Crystal  System  Method  Remark  Result
bare (110) face of tungsten  reaction MoO2Cl2 → MoO2Cl2* (between the inhibitors) at a full inhibitor layer of butylphosphonic acid (bound by BuPO3H2 → PC4H10O3* + ½ H2; 5.4 per nm²), less one molecule per cell,, at a gas pressure of 10 Pa, in a 1.48 nm² simulation cell  transition-state theory on optB88-vdW//r2SCAN+rVV10  not checked against measurements; from a constrained structure, not a true saddle; the adsorbed precursor is ionized, so this holds only at about one per cell; the inhibitors move aside, over an unknown barrier; the reference layer relaxed to a lower form; the top may be a constrained point on the way into the layer; with estimated vibrations  log10(net TOF / s⁻¹) at 250 °C, without competing reactions 4.1; log10(net TOF / s⁻¹) at 400 °C, without competing reactions 3.7; log10(net TOF / s⁻¹) at 550 °C, without competing reactions 2.4
bare (0001) face of ruthenium  reaction Ru(EtCp)2 → C14H17Ru* + H* (by C-H scission; Ru(EtCp)2 = bis(ethylcyclopentadienyl)ruthenium) at a full inhibitor layer of acetylacetone (enol) (bound by Hacac → C5H7O2* + ½ H2; 2.5 per nm²), at a gas pressure of 10 Pa, in a 1.57 nm² simulation cell  transition-state theory on rev-vdW-DF2//r2SCAN+rVV10  not checked against measurements; assumes that the H is carried off; from a constrained structure, not a true saddle; the inhibitors move aside, over an unknown barrier; with estimated vibrations  log10(net TOF / s⁻¹) at 150 °C, without competing reactions -1.1; log10(net TOF / s⁻¹) at 250 °C, without competing reactions -1.2; log10(net TOF / s⁻¹) at 350 °C, without competing reactions -1.3
a-Al2O3 with a surface OH coverage of 7.2 per nm²  reaction O-[C3H9Si]* + MoO2Br2 → O-MoO2Br* + [C3H9Si]Br at a full inhibitor layer of (dimethylamino)trimethylsilane (bound by SiMe3(NMe2) + H* → SiC3H9* + C2H7N; 2.7 per nm²), less one molecule per cell,, at a gas pressure of 10 Pa, in a 1.11 nm² simulation cell  transition-state theory on optB88-vdW//r2SCAN+rVV10  not checked against measurements; one patch of a glass that a learned potential made; the slab has a lower form; with estimated vibrations  log10(net TOF / s⁻¹) at 250 °C, without competing reactions -2.5; log10(net TOF / s⁻¹) at 400 °C, without competing reactions -1.3; log10(net TOF / s⁻¹) at 550 °C, without competing reactions -1.1
methylated amorphous SiO2 with 2.8 × 10¹⁴ Si-CH3/cm² and 1.4 × 10¹⁴ OH/cm² (SiOCH model)  reaction O-H* + SiH2(NEt2)2 → O-SiH2(NEt2)* + HNEt2 (SiH2(NEt2)2 = bis(diethylamino)silane) at a full inhibitor layer of (dimethylamino)trimethylsilane (bound by SiMe3(NMe2) + H* → SiC3H9* + C2H7N; 0.7 per nm²), at a gas pressure of 10 Pa, in a 1.45 nm² simulation cell  transition-state theory on rev-vdW-DF2//r2SCAN+rVV10  not checked against measurements; a higher saddle may lie on the way; an unconfirmed saddle; one patch of a glass that a learned potential made; the by-product is still bonded; the slab may have a lower form; with estimated vibrations  log10(net TOF / s⁻¹) at 150 °C, without competing reactions -8.7; log10(net TOF / s⁻¹) at 250 °C, without competing reactions -7.7; log10(net TOF / s⁻¹) at 350 °C, without competing reactions -7.0